DFT results

formula; system; method; isotropic hyperfine parameter a for ¹⁷O [MHz]; axial component of the ¹⁷O hyperfine tensor, (A∥ − A_iso)/2 [MHz]; eQV_zz/h at the ¹⁷O nucleus [MHz]; spin-up minus spin-down electron count in the atom's Voronoi cell [electrons]
monoclinic HfO2; Lu(Hf)-Ti(Hf) pair, charge +1, spin 1, about C1 symmetry, nucleus: O with 1 Ti at 1.82 Å, 1 Hf at 2.20 Å and 1 Lu at 2.26 Å, 2.59 Å from the atom with the most spin; DD-PBE0 on HSE06 geometries; -6.50; -7.40; -1.90; 0.090